Computed values

1. aqueous reaction in which HF breaks the Sn-O bond of the Sn(OH)3-OSn(OH)2CH3 cluster (a model for a tin-oxo metal oxide resist), 3 additional explicit water molecules, 1 M etchant, alternative to the lowest pathway found, incoming group binds to the metal first: LC-ωPBE-D3(BJ)/SMD//B3LYP-D4 (remark: this method missed its lab check; the metal has fewer neighbors than in many solids, so may react far more easily than its film; the metal may hold too few waters; ωB97M-V's barriers on metals are below measured ones; forms with a further bridge, which can be much lower, were left out) Gibbs energy barrier at 25 °C (largest rise from the reactants or any minimum reached first) 36.9 kJ/mol
2. MoO2(OH)-OMoO2OH + 2 HF reaction (aqueous, Mo-O cleavage, MoO3 cluster model), microsolvated by 3 additional H2O, c(preassociated etchant) = 1 mol/L, entering ligand first adds to the metal center: PBE0-D3(BJ)/SMD//B3LYP-D4 (remark: this method missed its lab check; a lower path may exist; the metal has fewer neighbors than in many solids, so may react far more easily than its film; the metal may hold too few waters; ωB97M-V's barriers on metals are below measured ones; forms with a further bridge, which can be much lower, were left out) Gibbs energy barrier at 25 °C (largest rise from the reactants or any minimum reached first) 37.5 kJ/mol, log10 of the Eyring rate per bond in s⁻¹ (25 °C, 1 mol/L of preassociated etchant) 6.2
3. aqueous reaction in which HCl breaks the Sn-O bond of the Sn(OH)3-OSn(OH)2CH3 cluster (a model for a tin-oxo metal oxide resist), microsolvated by 3 additional H2O, c(preassociated etchant) = 1 mol/L, entering ligand first adds to the metal center: ωB97M-V/SMD//B3LYP-D4 (remark: this method missed its lab check; the metal has fewer neighbors than in many solids, so may react far more easily than its film; the metal may hold too few waters; ωB97M-V's barriers on metals are below measured ones; forms with a further bridge, which can be much lower, were left out) Gibbs energy barrier at 25 °C (largest rise from the reactants or any minimum reached first) 35.5 kJ/mol, log10 of the Eyring rate per bond in s⁻¹ (25 °C, 1 mol/L of preassociated etchant) 6.6
4. aqueous-phase rupture of the Si–H bond of Si(OH)3-H by the OH⁻ anion, with the N(CH3)4⁺ cation, 3 extra explicit H2O, [preassociated etchant] = 1 M, associative alternative to the lowest-energy path found: ωB97M-V/SMD//B3LYP-D4 (remark: this method missed its lab check) Gibbs energy barrier at 25 °C (largest rise from the reactants or any minimum reached first) 53.8 kJ/mol
5. HF2⁻ attack on the Si-B bond of the SiF3-BH3⁻ cluster, a model of B-doped Si, in water, explicit solvation by 3 further H2O, 1 mol dm⁻³ etchant, by an associative mechanism: ωB97M-V/SMD//B3LYP-D4 (remark: this method missed its lab check; continuum solvation is poor at so high a charge) Gibbs energy barrier at 25 °C (largest rise from the reactants or any minimum reached first) 106.7 kJ/mol, log10 of the Eyring rate per bond in s⁻¹ (25 °C, 1 mol/L of etchant) -5.9, log10 of the second-order Eyring rate constant per bond in L mol⁻¹ s⁻¹ (25 °C, dilute limit) -5.9
6. water-induced Si–O bond scission in aqueous Si(OH)2F-OSiH3 (a molecular model of SiO2), alt. to lowest path found, associative mechanism, pure H₂O, 4 additional explicit H₂O: PBE0-D3(BJ)/SMD//B3LYP-D4 (remark: this method missed its lab check) Gibbs energy barrier at 25 °C (largest rise from the reactants or any minimum reached first) 60.4 kJ/mol
7. aqueous reaction Si(OH)3-NH2 + F⁻ (Si–N cleavage, SiN_x cluster model), explicit solvation by 6 further H2O, 1 mol dm⁻³ etchant, by an associative mechanism: LC-ωPBE-D3(BJ)/SMD//B3LYP-D4 (remark: this method missed its lab check; ωB97M-V's Si-N barriers are far below those from measured etch rates) Gibbs energy barrier at 25 °C (largest rise from the reactants or any minimum reached first) 39.0 kJ/mol, log10 of the Eyring rate per bond in s⁻¹ (25 °C, 1 mol/L of etchant) 6.0
8. Si-N cleavage by F⁻(aq) + NH4⁺(aq) in SiH(OH)2-NHSiH3 (SiN cluster model), microsolvated by 3 additional H2O, c(preassociated etchant) = 1 mol/L, associative path: ωB97M-V/SMD//B3LYP-D4 (remark: this method missed its lab check; ωB97M-V's Si-N barriers are far below those from measured etch rates) Gibbs energy barrier at 25 °C (largest rise from the reactants or any minimum reached first) 57.8 kJ/mol, log10 of the Eyring rate per bond in s⁻¹ (25 °C, 1 mol/L of preassociated etchant) 2.7
9. aqueous cleavage of the Si-N bond of Si(OPO(OH)2)(OH)2-NHSiH3 (a cluster model of nitride in phosphoric acid) by OH⁻ with N(CH3)4⁺, microsolvated by 3 additional H2O, c(preassociated etchant) = 1 mol/L, associative path: ωB97M-V/SMD//B3LYP-D4 (remark: this method missed its lab check; ωB97M-V's Si-N barriers are far below those from measured etch rates) Gibbs energy barrier at 25 °C (largest rise from the reactants or any minimum reached first) 60.5 kJ/mol, log10 of the Eyring rate per bond in s⁻¹ (25 °C, 1 mol/L of preassociated etchant) 2.2
10. H3PO4-assisted attack of water on SiF3-OHf(OH)3 (a cluster representing hafnium silicate) that breaks the Si–O bond in aqueous solution, explicit solvation by 3 further H2O, 1 mol dm⁻³ etchant, by an associative mechanism: r2SCAN-D4/SMD//B3LYP-D4 (remark: this method missed its lab check; the metal has fewer neighbors than in many solids, so may react far more easily than its film; the metal may hold too few waters; forms with a further bridge, which can be much lower, were left out) Gibbs energy barrier at 25 °C (largest rise from the reactants or any minimum reached first, even off the path) 46.9 kJ/mol, log10 of the Eyring rate per bond in s⁻¹ (25 °C, 1 mol/L of etchant) 4.6
11. oxidation of the Si–Ge bond in Si(GeH3)2(OH)-GeH3 (a cluster model of SiGe) by aqueous H2O2 in the presence of NH3, 3 extra explicit H2O, preassociated etchant at 1 mol/L, multistep oxidation: LC-ωPBE-D3(BJ)/SMD//B3LYP-D4 (remark: this method missed its lab check; ωB97M-V's barriers for Ge and SiGe are far above those from measured etch rates) Gibbs energy barrier at 25 °C (largest rise from the reactants or any minimum reached first) 83.2 kJ/mol, log10 of the Eyring rate per bond in s⁻¹ (25 °C, 1 mol/L of preassociated etchant) -1.8
12. wet-etch scission of the Si-N bond in the silicon-rich nitride cluster Si(SiH3)2(NH2)-NHSiH3 by H3PO4, explicit solvation by 3 further H2O, 1 mol dm⁻³ etchant, by an associative mechanism: PBE0-D3(BJ)/SMD//B3LYP-D4 (remark: this method missed its lab check; rough, as its top isn't a saddle; ωB97M-V's Si-N barriers are far below those from measured etch rates) Gibbs energy barrier at 25 °C (largest rise from the reactants or any minimum reached first) 23.3 kJ/mol, log10 of the Eyring rate per bond in s⁻¹ (25 °C, 1 mol/L of etchant) 8.7
13. aqueous cleavage of the Si-O bond of Si(OH)2-O in the ring Si(OH)2O(SiH2O)3 (a cluster model of SiO2) by two HF, microsolvated by 3 additional H2O, c(preassociated etchant) = 1 mol/L, associative path: r2SCAN-D4/SMD//B3LYP-D4 (remark: this method missed its lab check) Gibbs energy barrier at 25 °C (largest rise from the reactants or any minimum reached first) 50.4 kJ/mol, log10 of the Eyring rate per bond in s⁻¹ (25 °C, 1 mol/L of preassociated etchant) 4.0
14. cleavage of the Si–Ge bond by aqueous NH2O⁻ in the Si(GeH3)2(OH)-GeH3 cluster model of SiGe, explicit solvation by 3 further H2O, 1 mol dm⁻³ etchant, by an associative mechanism: PBE0-D3(BJ)/SMD//B3LYP-D4 (remark: this method missed its lab check; ωB97M-V's barriers for Ge and SiGe are far above those from measured etch rates) Gibbs energy barrier at 25 °C (largest rise from the reactants or any minimum reached first) 45.4 kJ/mol, log10 of the Eyring rate per bond in s⁻¹ (25 °C, 1 mol/L of etchant) 4.8
15. the aqueous oxidation of the Ge-Ge bond of Ge(GeH3)2(OH)-GeH3 (a cluster model of germanium) by H2O2 with NH3, 3 further explicit waters, etchant at 1 mol/L, its parts already together, an alternative to the lowest path found, one-step oxidation: r2SCAN-D4/SMD//B3LYP-D4 (remark: this method missed its lab check; ωB97M-V's barriers for Ge and SiGe are far above those from measured etch rates) Gibbs energy barrier at 25 °C (largest rise from the reactants or any minimum reached first) 61.8 kJ/mol
16. aqueous cleavage of the Si-B bond of Si(OH)3-BH3⁻ (a cluster model of boron-doped silicon) by F⁻, explicit solvation by 3 extra waters, 1 molar etchant, dissociative channel: LC-ωPBE-D3(BJ)/SMD//B3LYP-D4 (remark: this method missed its lab check; continuum solvation is poor at so high a charge) Gibbs energy barrier at 25 °C (largest rise from the reactants or any minimum reached first) 153.7 kJ/mol, log10 of the Eyring rate per bond in s⁻¹ (25 °C, 1 mol/L of etchant) -14.1